Within hybrid DFT (HSE06), rhombohedral WB2 (tungsten diboride) [#166] is found to have a formation energy of -0.35 eV/atom.

tetragonal ordered AlP0.25As0.5Sb0.25 [#111] was studied in GFN1-xTB (tight binding), where its bulk modulus equals 70 GPa.

Si2N2O [Cmc21] (-0.8% biaxial strain in the (100) plane) was studied in PET-MAD-S 1.6 (machine-learned potential), where its mean lattice thermal conductivity at 300 K equals 82.02 W/(m K) and its mean lattice thermal conductivity at 300 K with a single isotope of each element equals 83.38 W/(m K).

Within hybrid DFT (HSE06), Ga3NAs2 [P3m1] is found to have a volume of 18.9 Å³/atom.

Within HISS, TaNb4N5 [P-6m2] is found to have a volume of 10.6 Å³/atom.

Within DFT (r2SCAN), AlSiCN [P3m1] is found to have a lattice constant a of 3.091 Å, a lattice constant c of 5.022 Å, a density of 3.241 g/cm³, a mean distance to the nearest neighbour of 1.846 Å, a shortest distance from C to its first shell of neighbours of 1.871 Å and a longest distance from C to its first shell of neighbours of 2.003 Å.

Within DD-r2SCANH, triclinic TlHPbF6 [#1] is found to have a computed smallest direct gap of 4.257 eV.

monoclinic CdGaBiTe2Se2 [#5] was studied in DFT-PBEsol, where its mean distance from Ga to its 2 nearest neighbours equals 2.535 Å.

Ag2TlPBr6 [R-3] was studied in DFT (r2SCAN) (remark: without LO-TO splitting), where its highest zone-center phonon frequency equals 226 cm-1.

Within N12, antiperovskite Sr3SnO (+2.4% biaxial strain in the (001) plane) is found to have a volume of 27.5 Å³/atom.

rhombohedral YZrN2 [#166] was studied in MACE-MPA-0 (machine-learned potential), where its elastic constant C44 equals 136.8 GPa, its Poisson's ratio (Hill average) equals 0.224, its longitudinal speed of sound in a polycrystal equals 7.631 km/s, its transverse speed of sound in a polycrystal equals 4.553 km/s and its elastic Debye temperature equals 632.6 K.

tetragonal ZrAgGe2 [#129] was studied in DFT-PBEsol, where its lowest optical phonon at the zone centre (negative if imaginary) equals 81.12 cm⁻¹, its resistivity from phonons at 300 K (in the basal plane) equals 23.61 μΩ cm, its resistivity from phonons at 300 K (along c) equals 39.12 μΩ cm, its electron-phonon coupling constant λ equals 0.426 and its electrons' mean free path at 300 K equals 6.497 nm.